Calculated properties

ωB97X-D3(BJ) run on gas-phase reaction AlH2(CH3) + H2 → AlH3 + CH4 finished: new Al–H bond length in the first product = 1.59 angstrom, Mayer bond order between the newly bonded Al and H atoms in the first product = 0.95, Hirshfeld charge of Al in the first product = 0.49 e, length of the newly formed H–C bond in the second product = 1.10 angstrom, Mayer bond order of the new H-C bond in the second product = 1.00